Calculated properties

Rh3Pt3Au2Zn4 [I4/mmm] by DFT (r2SCAN) (remark: without LO-TO splitting) => top optical phonon 240 cm-1
O1 Sr1 Te1 Zn1 [P63mc], +1.5% biaxial strain in the (10-10) plane by DFT (PBEsol) => calculated band gap 1.70 eV